crystal, symmetry, case, theory, volume [Å³ per atom]
Bi2TiAlO6, "Fm-3m, No. 225", external pressure of 3 GPa, PBEsol, 11